{"formula": "CsLaSTe", "sg": "R3m", "case": "Y_La center, 1 in 13", "xc": "r2SCAN+rVV10+SOC", "remark": "doubtful: it includes the strain energy of another functional's geometry", "substitution energy [eV]": 0.30}
{"formula": "Zr2Co3Si5", "sg": "C2/c", "case": "Al substituting for Si (site 1 of 3), 1 in 20", "xc": "HSE06", "substitution energy [eV]": 0.59}